At the hybrid DFT (HSE06) level, Na on Al's site in wurtzite AlN (P63mc) (charge 0, spin 1, about Cs symmetry, nucleus: Al with 4 N at 1.87 to 1.91 Å, 1.91 Å from the atom with the most spin, mean of 2 alike) (remark: the isotropic part lacks core polarization) shows a ²⁷Al Fermi contact coupling A$_{iso}$ of -12.0 MHz and a ²⁷Al anisotropic hyperfine constant b (A∥ = a + 2b) of 0.54 MHz.

At the r2SCAN on HSE06 geometries level, cobalt at an interstitial site (Co$_{i}$) in α-Al$_2$O$_3$ (charge 0, spin 1/2, about C1 symmetry, nucleus: Al with 5 O at 1.81 to 2.22 Å and 1 Co at 2.07 Å, 2.07 Å from the atom with the most spin) (remark: this charge is never the stable one; the isotropic part lacks core polarization) shows a ²⁷Al Fermi contact coupling A$_{iso}$ of -339 MHz and a ²⁷Al anisotropic hyperfine constant b (A∥ = a + 2b) of -8.43 MHz.

According to DD-PBE0 on HSE06 geometries, the complex formed by substitutional aluminum on the hafnium site and substitutional titanium on the hafnium site (Al$_{Hf}$–Ti$_{Hf}$) in ordered Hf$_{0.5}$Zr$_{0.5}$O$_2$ (No. 7) (polar orthorhombic phase, Hf and Zr in alternate (001) planes, charge 0, spin 1/2, about C1 symmetry, nucleus: Al with 6 O at 1.87 to 2.02 Å, part of the defect, 1.87 Å from the atom with the most spin) (remark: a lower, rearranged state exists; the isotropic part lacks core polarization) has a ²⁷Al Fermi contact coupling A$_{iso}$ of -30.0 MHz and a ²⁷Al anisotropic hyperfine constant b (A∥ = a + 2b) of 1.21 MHz.

At the hybrid DFT (HSE06) level, the complex formed by substitutional aluminum on the hafnium site and hydrogen at an interstitial site (Al$_{Hf}$–H$_{i}$) in o-HfO$_2$ (No. 29) (charge +1, spin 1/2, about C1 symmetry, nucleus: Al with 5 O at 1.85 to 1.97 Å and 1 H at 2.12 Å, part of the defect, 2.47 Å from the atom with the most spin) (remark: a lower, rearranged state exists; the electron may be partly the host's own; the isotropic part lacks core polarization) shows a ²⁷Al Fermi contact coupling A$_{iso}$ of -8.37 MHz and a ²⁷Al anisotropic hyperfine constant b (A∥ = a + 2b) of 0.80 MHz.